DFT results

Q: What does PBE-D4 give for CHA zeolite SiO2 containing 6 –CF2– linkages?
A: The static dielectric constant is 3.22, the BE of H2O is 35.3 kJ/mol and the mass density is 1.82 g cm⁻³.

Q: What does r2SCAN give for Re2AlSi3 (Amm2)?
A: The net magnetization is 0.00 Bohr magnetons per atom.

Q: What does golden rule on k·p from HSE with spin-orbit coupling, exact exchange interpolated by composition give for GaIn3As3Sb under −1% strain?
A: The radiative recombination rate constant B is 0.303 10⁻¹⁰ cm³/s.

Task: estimate the PBE result for CuSe (P-3m1, no. 164).
Answer: net magnetization 0.00 Bohr magnetons per atom

Task: estimate the r2SCAN result for Gd3SnC (Pm-3m, no. 221).
Answer: largest site-resolved magnetic moment 7.02 μ_B, spontaneous magnetization 2.11 T, abs(P(EF)) 57 % and energy advantage of parallel spin alignment over the best alternative arrangement 34 meV per magnetic atom

Q: What does PET-MAD, by classical dynamics give for Ba2SrH6 (P-62m) (element: H, temperature: 600, vacancies: 2)?
A: The log₁₀ D*(H) (value or upper bound, 600 K, 2% H vacancies, uMLIP MD) is -6.14 cm²/s, the log₁₀ σ_H (ionic, 600 K, 2% of H sites vacant, universal-potential MD, value or upper limit) is -1.01 S/cm and the activation energy for H diffusion with 2% H vacancies from MD with a universal potential is 0.35 eV.

Task: estimate the HSE06 result for CdZrF6 (R-3, no. 148).
Answer: theoretical electronic band gap 8.14 eV

Q: What does PBE give for the (11-20) facet of LiBaRh (P63/mmc, no. 194)?
A: The E_vac − EF is 2.36 eV.